Simulation summary

compound; system; theory; remark; result
gaseous SiMe2F; name: fluorodimethylsilicon; ωB97X-D3(BJ); -; "Si–C distance (center to ligand) 1.871 Å; interatomic distance d(Si-F) 1.620 Å; ∠C–Si–C 112 deg; C-Si-F bond angle 107 deg"
Li–K pair (neutral atoms, isolated); most stable electronic state found, E = 0 for the dissociated atoms; scalar-relativistic CCSD(T); not checked against measurements; "potential energy of interaction with the atoms 0.6 Å apart 117.7 eV; potential energy of interaction with the atoms 0.7 Å apart 78.98 eV; potential energy of interaction with the atoms 0.8 Å apart 55.04 eV; potential energy of interaction with the atoms 0.9 Å apart 38.34 eV; potential energy of interaction with the atoms 1 Å apart 26.40 eV; potential energy of interaction with the atoms 1.1 Å apart 18.07 eV"
surface reaction SiH3OH_ads → SiH3_ads + OH_ads over Mo(321); -; harmonic transition-state theory on rev-vdW-DF2; "this method missed its lab check on barriers; it probably has a faster way to split"; "log10 of the forward rate coefficient in s⁻¹ at 200 °C 10.4; log10 of the forward rate coefficient in s⁻¹ at 300 °C 10.9; log10 of the forward rate coefficient in s⁻¹ at 400 °C 11.2; log10 of the reverse rate constant in s⁻¹ at 300 °C, per site at unit coverages -0.4; log10 of the reaction probability per gas-surface collision at 300 °C 0.0"
loss of one H atom from adsorbed CH3CH2CH2CH2 to the Rh(211) surface, leaving CH3CH2CHCH2* and H*; -; harmonic transition-state theory on RPBE//rev-vdW-DF2; -; "log10 of the forward rate coefficient in s⁻¹ at 200 °C 11.5; log10 of the forward rate coefficient in s⁻¹ at 300 °C 11.7; log10 of the forward rate coefficient in s⁻¹ at 400 °C 11.9; log10 of the reverse rate constant in s⁻¹ at 300 °C, per site at unit coverages 8.1"
gaseous MgH(NEtMe); name: (ethylmethylamido)hydridomagnesium; ωB97M-V//ωB97X-D3(BJ); -; "N 2p weight in the hole orbital created by vertical ionization 76 %; H 1s weight in the hole orbital created by vertical ionization 18 %; RMS radius of the orbital vacated by vertical ionization 1.5 Å"
pristine ruthenium (0001) substrate; "surface Ru atom (bonded to 9 Ru, and to S of the adsorbate; 0.1 Å above the adsorbate-free surface's top heavy atom; one of 2 alike) beside intact adsorbed EtSH, adsorbed at an areal density of 0.99/nm²"; r²SCAN+rVV10; at best metastable, as a reacted form is lower; "smallest bonded Ru–Ru distance 2.62 Å; longest Ru–Ru bond 2.76 Å; Ru–S bond length to the adsorbate 2.31 Å"
Ti* on Si-terminated TiSi(210) (lattice constants b < c < a); -; rev-vdW-DF2; -; "d_min(Ti–Si), adsorbate Ti to surface Si 2.51 Å; shortest adsorbate-surface Ti-Ti bond length 2.58 Å"
V_O–NH complex near the a-SiO2/a-InGaZnO4 interface (model 2); 1.7 Å into the a-SiO2 from interface 1; HSE06; "one site in one model; includes a wider rearrangement of the stack; not checked against measurements"; "defect passivation energy versus isolated N2 and H2 molecules, negative if exothermic, EF at mid-gap of amorphous InGaZnO4 -1.56 eV; energy of the passivation reaction with NH3 that releases H2 (negative = exothermic), EF at midgap of amorphous InGaZnO4 -0.45 eV"
Si-N bond breaking by acid hydrolysis (H3O⁺ in water, Si3N4 cluster model Si(NH2)2(OH)-NHSiH3); no further explicit waters, etchant at 1 mol/L, associative path; r²SCAN-D4/SMD//B3LYP-D4; "this method missed its lab check; with so few waters the separated reactants lie too high, so the etchant seems too reactive"; G(product complex) − G(separated reactants) at 25 °C -121.0 kJ/mol
gaseous SnF(NH2); name: amidofluorotin; r²SCAN-D4//ωB97X-D3(BJ); not checked against measurements; "vertical ionisation energy (VIE) 9.69 eV; AIE 8.98 eV; electron affinity (vertical) 0.31 eV; adiabatic electron affinity (EA_a) 0.62 eV; E(neutral) − E(anion) at the anion's equilibrium geometry 1.17 eV"
C in-diffusion saddle point at the (100)-oriented Pd surface; carbon coverage 1.6 nm⁻², connecting the most favorable sites at most 2.15 Å and 2.15–4.3 Å beneath the surface; rev-vdW-DF2; -; "ν⊥(C) (lower of two modes perpendicular to the path, fixed host) 635 cm^-1; wavenumber ν̃ of the higher of two localised C modes across the path in a static lattice 742 cm^-1"
gas-phase reaction La(vinyl)3 → La(vinyl)2 + vinyl; -; ωB97M(2)//PBE0-D3(BJ); not checked against measurements; reaction enthalpy for bond cleavage at 298 K 327.6 kJ/mol
the gas-phase dissociative ionization e⁻ + RuBr2(CO)4 → RuBr2(CO)3 + CO⁺ + 2 e⁻; -; B2GP-PLYP-D3(BJ)//ωB97X-D3(BJ); not checked against measurements; 0 K thermochemical limit for the reaction 15.30 eV
amorphous SiO2 film surface with an areal OH density of 4.1/nm²; "reaction [C4H9O3P]H* + Mo(NtBu)2(NMe2)2 → [C4H9O3P]Mo(NtBu)2(NMe2)* + HNMe2 (Mo(NtBu)2(NMe2)2 = bis(tert-butylimido)bis(dimethylamido)molybdenum) at a full inhibitor layer of butylphosphonic acid (bound by BuPO3H2 + OH* → PC4H10O3* + H2O; 3.4 per nm²), 1.45 nm² surface unit cell"; rev-vdW-DF2//r²SCAN+rVV10; "not checked against measurements; one patch of a glass that a learned potential made; the slab has a lower form"; "adsorbed-product state energy with respect to the isolated reactants -0.74 eV; reaction energy from the separated reactants to the separated products -0.31 eV"
Pt(111) with adsorbed CHCO; -; rev-vdW-DF2; -; "d_min(C–Pt), adsorbate C to surface Pt 2.04 Å; intramolecular C–H bond length of the adsorbed species 1.10 Å; length of the C–C bond in the adsorbed state 1.46 Å; intramolecular C–O bond length of the adsorbed species 1.20 Å"
Ga2O3 in the amorphous phase; "O atom (bonded to 3 Ga; 3.31 Å from the defect) at an O vacancy holding one H (charge -1; as H on metal; the missing O was bonded to 3 Ga; nearest metals Ga at 1.8 Å, Ga at 1.9 Å, Ga at 2.4 Å, Ga at 3.3 Å and Ga at 3.6 Å)"; r2SCAN; "not checked against measurements; a learned potential made the glass; metals trap two of the electrons, and in HSE06 such forms are almost never as stable as charge +1; without the cell's charged background, about 0.2 eV higher per unit of positive charge; with the core hole its sign may differ"; "initial-state chemical shift of the O 1s binding energy from its mean in the defect-free film 0.47 eV; O 1s BE shift (initial state only, same atom, defective minus pristine) 0.22 eV"
Co(CO)3 + CO⁺ product channel in the gas-phase dissociation of Co(CO)4⁺; -; ωB97M-V//ωB97X-D3(BJ); "not checked against measurements; far from the other functionals; a ground state's spin is unsure"; fragmentation energy at 0 K 8.27 eV
gas-phase reaction GeEt → Ge + Et; -; ωB97M-V//PBE0-D3(BJ); -; "reaction enthalpy for bond cleavage at 298 K 227.1 kJ/mol; Gibbs energy change on reaction at 298 K and 1 bar 192 kJ/mol; Gibbs energy change on reaction at 500 K and 1 bar 167 kJ/mol; Gibbs energy change on reaction at 700 K and 1 bar 142 kJ/mol"
gas-phase reaction Al(acac)(CH3)2 → Al(acac)(CH3) + CH3; acac: acetylacetonate; RPBE//PBE0-D3(BJ); not checked against measurements; enthalpy change for the reaction at 298 K 299.0 kJ/mol
an extra Cl atom in amorphous Ru50Ta50; mean over cells, no tunneling; RPBE + harmonic transition-state theory on rescaled r²SCAN geometries and vibrations; "not checked against measurements; a site's energy may be too low, if the glass itself settled; an unconverged hop may be higher; for H in metallic glasses such barriers are mostly above the measured ones; a learned potential made the glass; may be off by several orders of magnitude"; "log₁₀(D/m² s⁻¹) at 25 °C -41.4; log₁₀(D/m² s⁻¹) at 100 °C -34.4; log₁₀(D/m² s⁻¹) at 400 °C -22.2"
MoO(NH3)Cl3* → MoOCl3* + NH3* on the Mo/N-terminated β-Mo2N(001) surface; -; rev-vdW-DF2; "this method puts whole depositions too far uphill; the program warned about an electronic state"; reaction energy relative to isolated adsorbed species, without coadsorbate interactions -0.12 eV
polar dissociation of an isolated InCl2Br molecule to InCl2⁺ and Br⁻ by electron impact; -; ωB97M-V//ωB97X-D3(BJ); not checked against measurements; 0 K thermochemical limit for the reaction 7.99 eV
F occupying the oxygen site in amorphous 5:1:6 In-Ga-Zn oxide; net charge +1, threefold-coordinated fluoride, F–Zn distance 2.07 Å, F–In distances 2.13 and 2.31 Å; r2SCAN; a learned potential made the glass; "wavenumber of the highest harmonic normal mode of the defect in a frozen host 418 cm^-1; net Bader charge of that fluorine atom -0.79 e"
gaseous MoCl2(PMe3); name: dichloro(trimethylphosphine)molybdenum; ωB97M-V//ωB97X-D3(BJ); not checked against measurements; "vertical ionisation energy (VIE) 7.39 eV; AIE 6.90 eV; electron affinity (vertical) 0.60 eV"